DFT results

V(Mn) (q = 0) in CaMn2Ge2 (I4/mmm) (Mn-rich) was studied in DFT-r2SCAN, where its defect formation enthalpy ΔHf equals 1.43 eV.
Within DFT-r2SCAN, a neutral O vacancy in kyanite (Al2SiO5) (P-1) (site 2i at 0.03 0.29 0.05, O-rich) is found to have a defect formation enthalpy ΔHf of 6.42 eV.
Within r²SCAN+rVV10, V(Rb) (q = 0) in RbYbSb (P4/nmm) (Rb-rich) is found to have a defect formation enthalpy ΔHf of 0.91 eV.
Vac(V) (q = 0) in sulvanite Cu3VS4 (V-rich) was studied in DFT-r2SCAN, where its defect formation enthalpy ΔHf equals 6.12 eV.
V(Sc) (q = 0) in Sc2ZrN2 (Immm) (Sc-rich) was studied in DFT-r2SCAN, where its defect formation enthalpy ΔHf equals 3.59 eV.
A neutral N vacancy in ScAlN2 (Pmc21) (site 2a at 0 0.18 0.56, N-rich) was studied in DFT-r2SCAN, where its defect formation enthalpy ΔHf equals 4.62 eV.
V(Ba) (q = 0) in BaZn2Sn2 (P4/nmm) (Ba-rich) was studied in DFT-r2SCAN, where its defect formation enthalpy ΔHf equals 3.58 eV.
Within r²SCAN+U, V(O) (q = 0) in ilmenite-type NiTiO3 (O-rich) is found to have a defect formation enthalpy ΔHf of 5.69 eV.
Within DFT-r2SCAN, V(Si) (q = 0) in FeSi-type CrSi (Si-rich) is found to have a defect formation enthalpy ΔHf of 2.38 eV.
Within r²SCAN+rVV10, V(S) (q = 0) in CdGaSbS (R3m) (S-rich) is found to have a defect formation enthalpy ΔHf of 3.10 eV.
Within DFT-r2SCAN, V(O) (q = 0) in LiSr3IrO6 (C2/c) (site 8f at 0.13 0.41 0.91, O-rich) is found to have a defect formation enthalpy ΔHf of 3.79 eV.
V(Al) (q = 0) in Mn3CoAl4 (P4/mmm) (site 2h at 0.5 0.5 0.39, Al-rich) was studied in DFT-r2SCAN (remark: ends as Co on Al's site beside a vacancy of Co), where its defect formation enthalpy ΔHf equals 2.27 eV.
V(Zn) (q = 0) in YZnPO (R-3m) (Zn-rich) was studied in DFT-r2SCAN, where its defect formation enthalpy ΔHf equals 1.70 eV.
Within DFT-r2SCAN, V(Ta) (q = 0) in C15 TaCo2 (Fd-3m) (Ta-rich) is found to have a defect formation enthalpy ΔHf of 2.62 eV.
V(O) (q = 0) in HgCdO2 (C2/m) (O-rich) was studied in DFT-r2SCAN, where its defect formation enthalpy ΔHf equals 1.82 eV.
Within DFT-r2SCAN, V(P) (q = 0) in TmNi2P2 (I4/mmm) (P-rich) is found to have a defect formation enthalpy ΔHf of 2.57 eV.
V(B) (q = 0) in Sc7BCl12 (R3) (B-rich) was studied in DFT-r2SCAN, where its defect formation enthalpy ΔHf equals 2.96 eV.
V(S) (q = 0) in CdZn3S4 (P-43m) (S-rich) was studied in DFT-r2SCAN, where its defect formation enthalpy ΔHf equals 3.45 eV.
V(Cu) (q = 0) in Sc2Mg2Cu2AuZn (P-4m2) (site 1a at 0 0 0, Cu-rich) was studied in DFT-r2SCAN, where its defect formation enthalpy ΔHf equals 0.59 eV.
V(Te) (q = 0) in Sc7Si2Te2 (Imm2) (site 2b at 0 0.5 0.76, Te-rich) was studied in DFT-r2SCAN, where its defect formation enthalpy ΔHf equals 3.85 eV.
A neutral Se vacancy in MgHg2Se2S (Cmc21) (Se-rich) was studied in r²SCAN+rVV10, where its defect formation enthalpy ΔHf equals 1.90 eV.
Within r²SCAN+rVV10, V(Zn) (q = 0) in HgZnTe2 (I-42d) (Zn-rich) is found to have a defect formation enthalpy ΔHf of 1.95 eV.
V(Pb) (q = 0) in rock salt PbS (Pb-rich) was studied in r²SCAN+rVV10, where its defect formation enthalpy ΔHf equals 1.93 eV.
V(Ti) (q = 0) in Ti4RuRh3 (P4/mmm) (site 2g at 0 0 0.38, Ti-rich) was studied in DFT-r2SCAN, where its defect formation enthalpy ΔHf equals 1.40 eV.